First-principles data

## FeNi3B2 (Fmm2), +1% uniaxial strain along [010]
GGA-PBEsol results
remark: not the ground state
longest B bond length in the first coordination shell: 2.143 angstrom
average transverse strain: -0.277 %

## Hf2TiNbN4 (#74), Imma order with 62% unlike pairs
GGA-PBE results
cell volume per atom: 11.0 Å³/atom